First-principles data

formula; system; method; remark; result
Cl diffusion along the Σ13 (510)[001] symmetric tilt grain boundary in fcc Cu; -; PBEsol; the same calculation in r2SCAN missed its lab check; "[001] diffusion activation energy, migration plus any defect formation 0.89 eV; [1-50] diffusion activation energy, migration plus any defect formation 2.20 eV; activation energy difference relative to bulk diffusion, along the easiest direction -0.70 eV; effective boundary activation energy with segregation, Qgb + E_seg, minus the bulk activation energy (lowest-Q direction) -2.15 eV"
grain-boundary diffusion of Sc along the (11-21)[1-100] symmetric tilt boundary of hcp Ru; -; r2SCAN; this method missed its lab check; "[1-100] diffusion activation energy, migration plus any defect formation 3.24 eV; [11-2-6] diffusion activation energy, migration plus any defect formation 3.24 eV; activation energy difference relative to bulk diffusion, along the easiest direction -1.57 eV; effective boundary activation energy with segregation, Qgb + E_seg, minus the bulk activation energy (lowest-Q direction) -2.16 eV"
Ta self-diffusion along the Σ3 (112)[1-10] symmetric tilt grain boundary in bcc Ta; -; r2SCAN; this method missed its lab check; "[1-10] diffusion activation energy, migration plus any defect formation 3.50 eV; [11-1] diffusion activation energy, migration plus any defect formation 3.17 eV; activation energy difference relative to bulk diffusion, along the easiest direction -0.72 eV"
Zr hopping along the Ir/TiN coincidence interface (Ir(111) ∥ TiN(111), Ti-terminated); 16:13 coincidence cell, rotation angle 13.9°, TiN strained by 0.8% and 0.8%; r2SCAN; "this method missed its lab check; an idealized interface; metastable, as the host can rebuild around the defect"; "[-101] diffusion activation energy, migration plus any defect formation 3.57 eV; [1-21] diffusion activation energy, migration plus any defect formation 3.57 eV; activation energy difference relative to bulk diffusion, along the easiest direction -0.52 eV; effective boundary activation energy with segregation, Qgb + E_seg, minus the bulk activation energy (lowest-Q direction) -0.51 eV"